Calculated properties

compound; symmetry; functional; remark; V/N [Å3/atom]
Ga4Al2AsSb5; C2; DFT (PBEsol); -; 27.7
orthorhombic Co3Fe2Si3; Amm2; PET-OMat-S (machine-learned potential); -; 10.7
TaCo6Al5; Cmmm; r2SCAN meta-GGA; doubtful; 11.9
orthorhombic ordered Hf0.25Ti0.75TaSi; Amm2; MACE-MPA-0 (machine-learned potential); -; 16.2